| Formula | Case | Theory | Remark | Result |
|---|---|---|---|---|
| reaction W(C6H6)* → W(cyclo[CCHCHCHCHCH])* + H* on W(110) | - | RPBE//rev-vdW-DF2 | this method puts whole depositions too far uphill; an adsorbate's ring lies on the surface, and has nearly left its metal | ΔE_r (each adsorbed species calculated separately) -0.56 eV |
| gallium mononitride | F_{N}–Mn_{Ga}, charge +1, spin 5/2, about Cs symmetry, nucleus: Ga with 4 N at 1.90 to 1.97 Å, 3.2 Å from the atom with the most spin, mean of 2 alike | HSE | - | N↑ − N↓ in the atom's Voronoi cell 0.011 electrons; l = 0 projected spin population in the atom's PAW sphere 0.003 electrons; p-orbital spin population in the atom's PAW sphere 0.004 electrons; atomic d spin population ρ_d (PAW sphere) 0.003 electrons |